Simulation summary

[DFT (r2SCAN)] Ag9 Cu3 Sn4 (No. 6): ΔEf = 0.06 eV/atom
[DFT (LDA)] Ba1 Hf1 N2 O8 (No. 164) (remark: doubtful: it includes the strain energy of another functional's geometry): ΔEf = -1.68 eV/atom
[DFT (PBEsol)] Ce1 Ge3 Ir1 (No. 107): ΔEf = -0.67 eV/atom
[DFT (LDA)] Ge2 Ir1 Ni1 (No. 11) (remark: doubtful: it includes the strain energy of another functional's geometry): ΔEf = -0.23 eV/atom